First-principles data

| compound | symmetry | system | functional | remark | result |
|---|---|---|---|---|---|
| wurtzite GaN | P6_3mc, hexagonal | nearest-neighbor Ca_Ga–V_N pair, net spin 0 μB at charge +2 and 1 μB at charge +1 | HSE06 hybrid DFT | such values missed their lab check | emission bandwidth at 0 K for electron capture by a center of charge +2 0.40 eV |
| c-In2O3 | - | nearest-neighbor V_O–V_O pair, net spin 1 μB at charge +3 and 0 μB at charge +2, in a metastable form at charge +3 | HISS | one charge is never the lowest (negative U); the pair isn't bound at some charges; the host also self-traps holes; such values missed their lab check | 0 K emission peak width (FWHM) for capture of a VBM hole by the +2 charge state 0.41 eV |
| zinc-blende Si0.5Ge0.5 | - | Ge_i, an ordered alloy, net spin 0 μB at charge +2 and 1 μB at charge +1 | HSE06 hybrid DFT | one charge is never the lowest (negative U); such values missed their lab check | emission bandwidth at 0 K for electron capture by a center of charge +2 0.07 eV; 0 K emission peak width (FWHM) for capture of a VBM hole by the +1 charge state 0.09 eV |
| 4H-CSi | P6_3mc, hexagonal | N_i, net spin 1 μB at charge +2 and 0 μB at charge +1 | DD-r2SCAN | such values missed their lab check | emission bandwidth at 0 K for electron capture by a center of charge +2 0.49 eV |